Simulation summary

With r2SCAN+rVV10, from the optical spectrum, we obtain for Sc<sub>3</sub>HfSe<sub>5</sub> (#8) an intraband plasma frequency of 3.81 eV.
Calculations on AgO (#131) (wavelength: 633, thickness: 10) with r2SCAN, from the optical spectrum yield an intraband plasma frequency of 3.34 eV.
With r2SCAN, from the optical spectrum, we obtain for LuPt<sub>2</sub> (#227) an intraband plasma frequency of 4.09 eV.
With PBEsol, from the optical spectrum, we obtain for Li<sub>6</sub>Au<sub>7</sub>Al<sub>16</sub> (#225) (wavelength: 633, thickness: 10) an intraband plasma frequency of 3.13 eV.
Calculations on Rh<sub>2</sub>Al<sub>9</sub> (#14) with r2SCAN, from the optical spectrum yield an intraband plasma frequency of 3.50 eV.
With r2SCAN, from the optical spectrum, we obtain for RuO<sub>2</sub> (#205) an intraband plasma frequency of 2.62 eV. Experiment gives RuO2 (P42/mnm) a plasma energy of 5.22 eV (Drude term of Drude-Lorentz fit, bulk).
Calculations on Ca<sub>2</sub>Pt<sub>2</sub>Si (#15) (wavelength: 633, thickness: 10) with PBEsol, from the optical spectrum yield an intraband plasma frequency of 3.66 eV.
With r2SCAN+rVV10, from the optical spectrum, we obtain for Ca3SbF4 (P4/mmm) an intraband plasma frequency of 4.06 eV.